| formula | case | method | remark | result |
|---|---|---|---|---|
| free-standing (001) slab of polar orthorhombic (Pca21) HfO₂ with 8 cation layers | polar axis [001], coverage of 2 H₂O per 26 Å² on each face, with 1 H⁺ per 26 Å² shifted from the positive face to the negative face | HSE06 on r2SCAN+rVV10 geometries | not checked against measurements; rough, as the bare film leaves this phase | H₂O adsorption energy per cell relative to the bare film (negative = favorable) -4.577 eV |
| free-standing (011) slab of polar orthorhombic (Pca21) ZrO₂ with 12 cation layers | Ps along c, 1 × (OH⁻ on the + face, H⁺ on the − face) adsorbed per cell of area 38 Å² | LDA on r2SCAN+rVV10 geometries | not checked against measurements; rough, as the bare film leaves this phase | total-energy change per pair of compensating surface charges, relative to the bare film, with H₂O consumed (negative if favored) -1.550 eV |
| free-standing (011) slab of polar orthorhombic (Pca21) Hf₀.₅Zr₀.₅O₂ with 8 cation layers | [001] polar axis, Hf and Zr on alternating atomic planes, NH₃ adsorbed on both surfaces at 3 per 37 Å² each | PBEsol on r2SCAN+rVV10 geometries | not checked against measurements; includes the effect of the field from its faces' net charge; rough, as the bare film leaves this phase | ΔE_ads per NH₃ vs. the bare slab (exothermic if negative) -0.679 eV |